DFT results

[PBEsol on HSE06 geometries] 4H-silicon carbide [P6₃mc], Ni-for-Si substitution, 4H polytype, charge -1, spin 3/2, on the hexagonal site of Si, about C3v symmetry, nucleus: C with 4 Si at 1.88 to 1.89 Å, 4.75 Å from the atom with the most spin, mean of 3 alike: isotropic ¹³C hyperfine coupling constant = 3.89 MHz, axial component b of the carbon-13 hyperfine tensor (A∥ = a + 2b) = 0.86 MHz, atomic spin population (Voronoi partitioning) = 0.023 electrons